compound; space group; theory; remark; result
LiBaBi; P-6m2, hexagonal; rSCAN; -; me* 0.12 m0
InGa7P8; P3m1, trigonal; GGA-PBE; -; computed Eg 1.02 eV
Sn8SiC; Imm2, orthorhombic; PET-OMAD-S (machine-learned potential); -; formation enthalpy 0.36 eV per atom
SiGe5; P3m1, trigonal; LDA; doubtful: it includes the strain energy of another functional's geometry; formation enthalpy 0.03 eV per atom